Calculated properties

We ran LAK on r2SCAN geometries on an O atom (bonded to 4 In at 2.11 to 2.21 Å) in amorphous In2O3 (defect-free, quenched sample 5) (remark: such values missed their lab check; a learned potential made the glass) and found that its C_Q(¹⁷O) is -1.47 MHz.
When an O atom (bonded to 3 Ga and 1 Zn; 3.51 Å from the defect) at an O vacancy holding two H (charge 0; as two H on metals; the missing O was bonded to 2 Ga and 1 Zn; nearest metals Ga at 1.7 Å, Zn at 1.8 Å, Ga at 2.1 Å, Ga at 3.0 Å and Ga at 3.3 Å) in non-crystalline Ga-Zn oxide of metal composition Ga:Zn = 2:1 is calculated with LAK on r2SCAN geometries (remark: such values missed their lab check; a learned potential made the glass), the C_Q(¹⁷O) is 2.44 MHz.
We ran LAK on r2SCAN geometries on an O atom (bonded to 2 In and 2 Ga; 3.32 Å from the defect) at an O vacancy (charge +2; the missing O was bonded to 2 In and 2 Ga; nearest metals In at 1.8 Å, Ga at 2.1 Å, In at 2.2 Å, Ga at 2.6 Å and Ga at 3.4 Å) in non-crystalline In-Ga oxide of metal composition In:Ga = 2:1 (remark: such values missed their lab check; a learned potential made the glass; includes a lasting rearrangement of the glass) and found that its C_Q(¹⁷O) is 1.37 MHz.
We ran r2SCAN on an O atom (bonded to 3 Ga; 3.32 Å from the defect) at an O vacancy holding one H (charge -1; as H on metal; the missing O was bonded to 1 In, 2 Ga and 1 Zn; nearest metals Zn at 1.6 Å, Ga at 2.0 Å, Ga at 2.1 Å, In at 2.5 Å and Ga at 2.9 Å) in amorphous In-Ga-Zn oxide (In:Ga:Zn = 2:3:1) (remark: such values missed their lab check; a learned potential made the glass; it may ionize in a larger cell; metals trap two of the electrons, and in HSE06 such forms are almost never as stable as charge +1) and found that its C_Q(¹⁷O) is 5.29 MHz and its electric field gradient asymmetry parameter is 0.47.